Compound & Case & Functional & Remark & Result \\
\hline
amorphous In-Ga-Zn oxide (In:Ga:Zn = 2:3:1) & O atom (bonded to 3 In and 1 Ga; 3.12 Å from the defect) at interstitial H (charge +1; as a hydroxyl; nearest metals In at 2.7 Å, In at 2.8 Å, In at 2.9 Å, In at 2.9 Å and In at 3.0 Å) & LAK on r²SCAN geometries & such values missed their lab check; a learned potential made the glass & ¹⁷O C_Q 2.36 MHz \\
bare Cu(111) slab & Cl atom (in Cl5Si2; bonded to Si, and to Cu of the surface) of reacted Si2Cl6 (split into Cl5Si2 (on Cu) and Cl (on Cu)), coverage 1.14 × 10¹⁴ cm⁻² & PBEsol ΔSCF on r²SCAN+rVV10 geometries & its lab check passed, but had no case like this; other products may be lower & Cl 2p3/2 core-level binding energy (CLBE, Fermi-level reference, aligned to one measured peak) 199.59 eV \\
NiSi(111) slab with one Pt atom substituted at the Ni site 0.3 Å below its Ni/Si-terminated surface & axis convention b < a < c & r²SCAN+rVV10 on rescaled rev-vdW-DF2 geometries & the same calculation in rev-vdW-DF2 missed its lab check on pure metals & Pt_Ni defect formation energy (μ_Pt from solid Pt, μ_Ni from ferromagnetic bulk Ni) -0.81 eV; energy of the impurity at this site relative to the same kind of site 4.0 Å deep (negative means more stable here) -0.55 eV \\
near-interface Si vacancy in SiO$_{2}$/Si$_{0.75}$Ge$_{0.25}$(001) with the Si$_{0.75}$Ge$_{0.25}$ strained to match Si & 0.6 Å deep in Si$_{0.75}$Ge$_{0.25}$ from interface 2, site coordinated by 2 O and 2 Si & HSE06 & one site in one model; one charge is only metastable; includes a wider rearrangement of the stack; not converged with the cell's size; this method missed its lab check; includes rebonding & configuration-coordinate difference ΔQ between the 0 and -1 charge states 8.3 amu^½ Å \\
reaction Ni(Cp)* → Ni* + (Cp)* on Al/Ni-terminated NiAl(110) precovered with 12.8 Al per nm² & supercell area of 0.94 nm² & harmonic transition-state theory on optB88-vdW//rev-vdW-DF2 & the same calculation in rev-vdW-DF2 missed its lab check on clean surfaces' barriers; the barrier may be too high, as the path starts above the reactants' lowest state; the saddle is mainly another motion than the bond's breaking & log10 k$_{f}$(200 °C) in s⁻¹ 3.2; log10 k$_{f}$(300 °C) in s⁻¹ 5.0; log10 k$_{f}$(400 °C) in s⁻¹ 6.2 \\
AlN(10$\bar{1}$0) surface with each top-layer Al capped by one NH$_{2}$ and each top-layer N by one H & band of the antisymmetric N-H stretch of weakly hydrogen-bonded NH2 bonded to Al (2 modes per cell) at the reacting site before the step N-H* + SiMe3(NMe2) → N-SiMe3* + HNMe2, 0.9 nm² surface cell & PBEsol & - & average bond length for the stretching mode 1.024 angstrom \\
amorphous Al$_{2}$O$_{3}$ film surface with an areal OH density of 7.2/nm² & reaction C3H9OSi* + H2 → C3H10OSi + H* at a full inhibitor layer of hexamethyldisilazane (bound by SiMe3(NHSiMe3) + H* → SiC3H9* + SiC3H11N; 2.7 per nm²), surface cell area 1.11 nm² & r²SCAN+rVV10 & one patch of a glass that a learned potential made; the slab has a lower form & q$_{Bader}$ of the reacting Al atom at the transition state 2.59 e; q$_{Bader}$ of the reacting O atom at the transition state -1.54 e \\
dissociation step *CCHCHCHCO → *CHCHCHC + *CO on the (111) facet of Ni & - & RPBE//rev-vdW-DF2 & - & transition-state energy relative to the adsorbed reactant 0.42 eV \\